Calculated properties

r²SCAN+rVV10 with HSE06 band edges run on AgCu2NbSe4 (P-42m), Ag-on-Cu antisite, at the allowed chemical potentials that minimize its formation energy finished: formation energy (EF = Eg/2) = 0.16 eV
r²SCAN with HSE06 band edges run on chalcopyrite ZnGeAs2, vanadium-on-Zn substitution, at the allowed chemical potentials that minimize its formation energy finished: formation energy (EF = Eg/2) = 1.28 eV
r²SCAN with HSE06 band edges run on GaVO4 (C2/m), interstitial H, at the allowed chemical potentials that minimize its formation energy finished: formation energy (EF = Eg/2) = -0.28 eV
r²SCAN with HSE06 band edges run on Y3ScO6 (Cmc2_1), Cl-on-O substitution, 8b position, fractional coordinates 0.16, 0.01, 0.27, optimal growth conditions for forming the defect (remark: further charges may be stable) finished: formation energy (EF = Eg/2) = 0.16 eV